the reaction SiHF* → SiH* + F* on Si-terminated C54-TiSi2(111) precovered with 17.6 Si per nm², 1.36 nm² cell | RPBE//rev-vdW-DF2 (remark: not checked against measurements; the surface itself rearranges; the layer rearranges into a lower form than its reference; an adsorbed state may be short-lived; the layer has a lower arrangement that the search missed; the search may have missed a lower arrangement of the layer) | reaction energy (each species adsorbed separately): 0.38 eV
chlorine transfer from adsorbed Ta(NH2)Cl2 to the N-terminated ε-TaN(10-11) surface to form adsorbed Ta(NH2)Cl | r²SCAN+rVV10//rev-vdW-DF2 (remark: this method puts whole depositions too far uphill) | reaction energy (each species adsorbed separately): -0.54 eV
Mo(CO)* → Mo* + CO* on the Mo(111) surface | rev-vdW-DF2 (remark: this method puts whole depositions too far uphill) | reaction energy (each species adsorbed separately): -0.26 eV
the reaction C2H2* → 2 CH* on Ru(0001) | rev-vdW-DF2 (remark: not checked against measurements) | reaction energy (each species adsorbed separately): -0.42 eV
the reaction CHC(O)O* → CO2* + CH* on Rh(111) | RPBE//rev-vdW-DF2 (remark: not checked against measurements) | reaction energy (each species adsorbed separately): -1.02 eV
4H-SiC(0001) with all other sites capped by H, reaction C2H2(g) → C2H2* (addition to dangling bonds; one C atom bonds to each site) at two neighbouring top atoms (bare Si and bare Si), 0.98 nm² supercell | r²SCAN+rVV10 (remark: not checked against measurements; its electronic state is in doubt) | reaction energy (from the separated reactants to the product): -4.37 eV
amorphous HfO2 surface bearing 6.7 OH groups per nm², reaction benzaldehyde → benzaldehyde* (bound by its C and its O), surface cell area 1.19 nm² | ωB97M-V//r²SCAN+rVV10 (remark: not checked against measurements; one patch of a glass that a learned potential made) | reaction energy (from the separated reactants to the adsorbed products): -0.96 eV
CH3Br* → CH3* + Br* on the Si-terminated Mo3Si(110) surface | RPBE//rev-vdW-DF2 (remark: not checked against measurements) | reaction energy (each species adsorbed separately): -1.21 eV
SiCl3* → SiCl2* + Cl* step on the Si-terminated IrSi(011) slab (axes b < a < c) | optB88-vdW//rev-vdW-DF2 (remark: not checked against measurements) | reaction energy (each species adsorbed separately): -0.65 eV
Cu (111), bare, reaction Hf(NMe2)4 → C8H23HfN4* + H* (by C-H scission; Hf(NMe2)4 = tetrakis(dimethylamido)hafnium) at a full inhibitor layer of 1,3-dimethylimidazol-2-ylidene (bound by IMe → C5H7N2* + ½ H2; 3.4 per nm²), surface cell area 1.48 nm² | optB88-vdW//r²SCAN+rVV10 (remark: not checked against measurements; a product has no bond to the surface, and might desorb; the inhibitors move aside, over an unknown barrier) | reaction energy (from the separated reactants to the adsorbed products): 0.36 eV
SiOCH model surface of methylated a-SiO2 (2.8 Si-CH3/nm², 1.4 OH/nm²), reaction [C2H3O2]* + Ru(chd)(CO)3 → [C2H3O2]Ru(chd)(CO)2* + CO (Ru(chd)(CO)3 = tricarbonyl(1,3-cyclohexadiene)ruthenium) at a full inhibitor layer of acetic acid (bound by AcOH + OH* → C2H3O2* + H2O; 0.7 per nm²), surface cell area 1.45 nm² | r²SCAN+rVV10 (remark: not checked against measurements; one patch of a glass that a learned potential made; the slab may have a lower form) | reaction energy (from the separated reactants to the adsorbed products): 1.08 eV | reaction energy (from the separated reactants to the separated products): 1.19 eV
dissociation of adsorbed SiH3CH3 to adsorbed CH3 and SiH3 on Si-terminated TiSi(210) (lattice constants b < c < a) | RPBE//rev-vdW-DF2 (remark: not checked against measurements) | reaction energy (each species adsorbed separately): 0.62 eV
reaction TaCp(CO)2* → Ta(CO)2* + (Cp)* on Si-terminated TaSi2(10-12) | r²SCAN+rVV10//rev-vdW-DF2 (remark: this method puts whole depositions too far uphill; the surface itself rearranges) | reaction energy (each species adsorbed separately): 1.12 eV
bare TiN(100) slab, reaction Mo(MeCp)(CO)2(NO) → O* + C8H7MoNO2* (Mo(MeCp)(CO)2(NO) = dicarbonyl(methylcyclopentadienyl)(nitrosyl)molybdenum) at a full inhibitor layer of butanethiol (bound by BuSH → C4H9S* + ½ H2; 5.6 per nm²), less one molecule per cell,, surface cell area 1.78 nm² | r²SCAN+rVV10 (remark: not checked against measurements; the reference layer relaxed to a lower form) | reaction energy (from the separated reactants to the adsorbed products): -0.07 eV
the reaction CH2C* → CH2* + C* on Al/Co-terminated CoAl(110) | RPBE//rev-vdW-DF2 (remark: not checked against measurements) | reaction energy (each species adsorbed separately): 0.87 eV
reaction Al(dmap)I* → Al(dmap)* + I* on Al/Ni-terminated NiAl(110), dmap: 1-dimethylamino-2-propoxide | RPBE//rev-vdW-DF2 (remark: this method puts whole depositions too far uphill) | reaction energy (each species adsorbed separately): 0.06 eV